Simulation summary

RPBE//rev-vdW-DF2 predicts that Mo(N(CH3)2)4 adsorbed on Mo(110) precovered with 1.7 N(CH3)2 per nm² (in-plane cell area 1.75 nm²) (remark: the same calculation in rev-vdW-DF2 missed its lab check on clean surfaces) has an E_ad (negative = bound) of 0.23 eV.
RPBE//rev-vdW-DF2 predicts that CH3OH adsorbed on Ir(111) precovered with 11.6 F per nm² (1.03 nm² cell) (remark: the same calculation in rev-vdW-DF2 missed its lab check on clean surfaces) has an E_ad (negative = bound) of -0.95 eV and a coverage-induced change in adsorption energy from the clean surface (positive if weaker) of -0.91 eV.